We ran r2SCAN meta-GGA on an O atom (bonded to 3 In and 1 Zn; 2.47 Å from the defect) at an O vacancy holding one H (charge -1; as H on metal; the missing O was bonded to 1 In and 2 Zn; nearest metals Zn at 1.7 Å, In at 1.9 Å, Zn at 2.0 Å, Zn at 3.1 Å and Zn at 3.4 Å) in amorphous In-Zn mixed oxide with a molar In-to-Zn ratio of 1:1 (remark: not checked against measurements; a learned potential made the glass; it may ionize in a larger cell; metals trap two of the electrons, and in HSE06 such forms are almost never as stable as charge +1; without the cell's charged background, about 0.2 eV higher per unit of positive charge; with the core hole its sign may differ) and found that its initial-state contribution to the O 1s binding energy shift from the average over O atoms in the defect-free film is -0.25 eV and its O 1s BE shift (initial state only, same atom, defective minus pristine) is 0.11 eV.
We ran r2SCAN meta-GGA on an O atom (bonded to 1 In and 3 Zn; 2.65 Å from the defect) at an O vacancy holding one H (charge -1; as H on metal; the missing O was bonded to 2 In and 2 Zn; nearest metals Zn at 1.7 Å, In at 1.8 Å, Zn at 2.0 Å, In at 2.4 Å and In at 3.5 Å) in amorphous In-Ga-Zn-O (In:Ga:Zn = 2:1:3) (remark: not checked against measurements; a learned potential made the glass; it may ionize in a larger cell; metals trap two of the electrons, and in HSE06 such forms are almost never as stable as charge +1; without the cell's charged background, about 0.2 eV higher per unit of positive charge; with the core hole its sign may differ) and found that its initial-state contribution to the O 1s binding energy shift from the average over O atoms in the defect-free film is 0.16 eV and its O 1s BE shift (initial state only, same atom, defective minus pristine) is 0.02 eV.
We ran r2SCAN meta-GGA on an O atom (bonded to 4 Zn; 2.66 Å from the defect) at interstitial H (charge -1; as H on metal; nearest metals Zn at 1.7 Å, Zn at 1.8 Å, Zn at 1.9 Å, Zn at 2.6 Å and Zn at 3.3 Å) in amorphous Ga-Zn mixed oxide with a molar Ga-to-Zn ratio of 1:2 (remark: not checked against measurements; a learned potential made the glass; usually not the lowest form at this charge; without the cell's charged background, about 0.2 eV higher per unit of positive charge; with the core hole its sign may differ) and found that its initial-state contribution to the O 1s binding energy shift from the average over O atoms in the defect-free film is 0.21 eV and its O 1s BE shift (initial state only, same atom, defective minus pristine) is -0.23 eV.
We ran r2SCAN meta-GGA on an O atom (bonded to 1 Ga and 3 Zn; 2.90 Å from the defect) at interstitial H (charge -1; as a hydroxyl; nearest metals Ga at 2.4 Å, Zn at 2.5 Å, Zn at 2.5 Å, Ga at 2.8 Å and Ga at 3.0 Å) in amorphous Ga-Zn mixed oxide with a molar Ga-to-Zn ratio of 1:1 (remark: not checked against measurements; a learned potential made the glass; metals trap two of the electrons; without the cell's charged background, about 0.2 eV higher per unit of positive charge; with the core hole its sign may differ) and found that its initial-state contribution to the O 1s binding energy shift from the average over O atoms in the defect-free film is 0.26 eV and its O 1s BE shift (initial state only, same atom, defective minus pristine) is 0.18 eV.
When an O atom (bonded to 2 In and 1 Ga; to 2 In and 2 Ga without the defect; 1.77 Å from the defect) at an O vacancy (charge +2; the missing O was bonded to 1 In and 2 Ga; nearest metals In at 1.9 Å, Ga at 2.2 Å, Ga at 2.7 Å, Ga at 3.4 Å and Ga at 3.5 Å) in amorphous In-Ga-Zn-O (In:Ga:Zn = 3:2:1) is calculated with r2SCAN meta-GGA (remark: not checked against measurements; a learned potential made the glass; includes a lasting rearrangement of the glass; without the cell's charged background, about 0.2 eV higher per unit of positive charge; with the core hole its sign may differ), the initial-state contribution to the O 1s binding energy shift from the average over O atoms in the defect-free film is 0.15 eV and the O 1s BE shift (initial state only, same atom, defective minus pristine) is 0.27 eV.
When an O atom (bonded to 3 In and 1 Zn; 2.95 Å from the defect) at an O vacancy (charge 0; the missing O was bonded to 3 In and 1 Zn; nearest metals In at 1.6 Å, In at 2.1 Å, In at 2.4 Å, Zn at 2.7 Å and In at 3.7 Å) in amorphous In-Zn mixed oxide with a molar In-to-Zn ratio of 2:1 is calculated with r2SCAN meta-GGA (remark: not checked against measurements; a learned potential made the glass; it may ionize in a larger cell; with the core hole its sign may differ), the initial-state contribution to the O 1s binding energy shift from the average over O atoms in the defect-free film is 0.39 eV and the O 1s BE shift (initial state only, same atom, defective minus pristine) is 0.24 eV.
When an O atom (bonded to 3 Ga; 2.95 Å from the defect) at interstitial H (charge -1; as a hydroxyl; nearest metals In at 2.4 Å, Ga at 2.6 Å, In at 2.8 Å, Ga at 3.1 Å and Ga at 3.3 Å) in amorphous In-Ga mixed oxide with a molar In-to-Ga ratio of 1:1 is calculated with r2SCAN meta-GGA (remark: not checked against measurements; a learned potential made the glass; metals trap two of the electrons, and in HSE06 such forms are almost never as stable as charge +1; without the cell's charged background, about 0.2 eV higher per unit of positive charge; with the core hole its sign may differ), the initial-state contribution to the O 1s binding energy shift from the average over O atoms in the defect-free film is -0.36 eV and the O 1s BE shift (initial state only, same atom, defective minus pristine) is -0.18 eV.
We ran r2SCAN meta-GGA on an O atom (bonded to 4 Zn; 3.10 Å from the defect) at an O vacancy holding two H (charge +2; as one H on metal and a hydroxyl; the missing O was bonded to 4 Zn; nearest metals Zn at 1.9 Å, Zn at 1.9 Å, Zn at 2.3 Å, Zn at 2.9 Å and Zn at 3.1 Å) in amorphous Ga-Zn mixed oxide with a molar Ga-to-Zn ratio of 1:5 (remark: not checked against measurements; a learned potential made the glass; without the cell's charged background, about 0.2 eV higher per unit of positive charge; with the core hole its sign may differ) and found that its initial-state contribution to the O 1s binding energy shift from the average over O atoms in the defect-free film is -0.06 eV and its O 1s BE shift (initial state only, same atom, defective minus pristine) is 0.04 eV.
When an O atom (bonded to 1 Ga and 2 Zn; to 2 Ga and 2 Zn without the defect; 2.35 Å from the defect) at an O vacancy (charge +2; the missing O was bonded to 2 Ga and 2 Zn; nearest metals Ga at 2.1 Å, Zn at 2.2 Å, Ga at 2.4 Å, Ga at 3.5 Å and Zn at 3.5 Å) in amorphous Ga-Zn oxide (Ga:Zn = 2:1) is calculated with r2SCAN meta-GGA (remark: not checked against measurements; a learned potential made the glass; includes a lasting rearrangement of the glass; without the cell's charged background, about 0.2 eV higher per unit of positive charge; with the core hole its sign may differ), the initial-state contribution to the O 1s binding energy shift from the average over O atoms in the defect-free film is -0.10 eV and the O 1s BE shift (initial state only, same atom, defective minus pristine) is -0.16 eV.
We ran r2SCAN meta-GGA on an O atom (bonded to 4 Zn; 3.08 Å from the defect) at an O vacancy (charge 0; the missing O was bonded to 2 Ga and 1 Zn; nearest metals Ga at 1.5 Å, Ga at 1.7 Å, Zn at 2.0 Å, Zn at 3.5 Å and Ga at 3.6 Å) in amorphous In-Ga-Zn-O (In:Ga:Zn = 1:1:2) (remark: not checked against measurements; a learned potential made the glass; with the core hole its sign may differ) and found that its initial-state contribution to the O 1s binding energy shift from the average over O atoms in the defect-free film is 0.15 eV and its O 1s BE shift (initial state only, same atom, defective minus pristine) is 0.14 eV.
When an O atom (bonded to 1 In, 1 Ga and 1 Zn; 3.05 Å from the defect) at interstitial H (charge -1; as a hydroxyl; nearest metals Zn at 2.4 Å, In at 2.5 Å, Zn at 2.6 Å, Zn at 3.0 Å and In at 3.0 Å) in amorphous In-Ga-Zn-O (In:Ga:Zn = 2:1:2) is calculated with r2SCAN meta-GGA (remark: not checked against measurements; a learned potential made the glass; it may ionize in a larger cell; metals trap two of the electrons, and in HSE06 such forms are almost never as stable as charge +1; includes a lasting rearrangement of the glass; without the cell's charged background, about 0.2 eV higher per unit of positive charge; with the core hole its sign may differ), the initial-state contribution to the O 1s binding energy shift from the average over O atoms in the defect-free film is -0.16 eV and the O 1s BE shift (initial state only, same atom, defective minus pristine) is 0.09 eV.
We ran r2SCAN meta-GGA on an O atom (bonded to 1 In, 1 Ga and 1 Zn; 3.91 Å from the defect) at interstitial H (charge -1; as a hydroxyl; nearest metals Zn at 2.5 Å, In at 2.6 Å, Zn at 2.9 Å, In at 2.9 Å and Zn at 3.4 Å) in amorphous In-Ga-Zn-O (In:Ga:Zn = 1:1:4) (remark: not checked against measurements; a learned potential made the glass; metals trap two of the electrons, and in HSE06 such forms are almost never as stable as charge +1; includes a lasting rearrangement of the glass; without the cell's charged background, about 0.2 eV higher per unit of positive charge; with the core hole its sign may differ) and found that its initial-state contribution to the O 1s binding energy shift from the average over O atoms in the defect-free film is -0.42 eV and its O 1s BE shift (initial state only, same atom, defective minus pristine) is 0.04 eV.